Simulation summary

compound; space group; system; functional; result
Be(H₂PO₂)₂; P4₁2₁2, no. 92; -; r²SCAN+rVV10 and r²SCAN; "Fröhlich α (electrons) 4.44; e⁻ polaron binding energy 295 meV; hole Fröhlich coupling constant 5.56"
HfB₂O₅; P2₁/c, no. 14; conduction electrons; HSE06 + spin-orbit coupling; (PF/τ)_max (300 K, abs(S) ≥ 100 μV/K) 7.1 ×10¹⁰ W/(m K² s)
CoV₃O₈; P1, no. 1; -; r²SCAN+U; "hole effective mass at 4° from the a axis 1.9 m0; effective hole mass along a direction 21 degrees from the crystallographic b axis 21 m0"
Heusler Fe₂VSi; -; -; r²SCAN + spin-orbit coupling; "Fe orbital magnetic moment (spin quantization axis along c) 0.024 Bohr magnetons; orbital contribution to the Fe magnetic moment with spins oriented along the a axis 0.022 Bohr magnetons"